Within HISS, interstitial O near the interface of amorphous Hf0.5Zr0.5O2 on amorphous SiO2 (1.2 Å into the amorphous Hf0.5Zr0.5O2 from interface 1, bonded to 3 Zr at charge +1, bonded to 3 Zr at charge -2) (remark: one site in one model; includes a wider rearrangement of the stack; the defect moves or rebonds away from this site; not converged with the cell's size; the same calculation in HSE06 missed its lab check) is found to have a (0/-2) charge transition level above the VBM of amorphous Hf0.5Zr0.5O2 of 2.04 eV.